Calculated properties

## cubic CaVO3
vdW-DF results
remark: doubtful
largest local magnetic moment (spin contribution): 0.377 μ_B

## LaY5O9 (Cm), +1.6% equibiaxial strain in (001), other strain components zero
PBE results
average nearest-neighbor distance: 2.289 Å
shortest La–X distance (X in the first shell): 2.336 Å
longest La bond length in the first coordination shell: 2.861 Å

## CaIrO3 (Cmcm)
PBE results
spin polarization P close to the Fermi level: -9.44 %

## ZrNb5CN5 (P4mm), ε_[001] = +1.6%, uniaxial
PBE results
electronic density of states near the Fermi level (within about 0.4 eV): 0.436 states/eV per atom

## Fe2RuPd2Ni3 (Pmm2), +1.5% biaxial strain in the (010) plane
PBEsol results
computed VBM–CBM gap: 0.00 eV

## Ta2NbMoC4 (R3m)
PET-OMat-S (machine-learned potential) results
lowest q = 0 optical phonon frequency ν_opt (minus sign if imaginary): -59.72 cm⁻¹

## ordered InTe0.5S0.5 (Cm)
PET-MAD-S 1.6 (machine-learned potential) results
total energy with respect to the Fmmm-ordered phase: 0.308 meV/atom

## MoReSe4, freestanding sheet
MS2 results
vacuum work function: 4.46 eV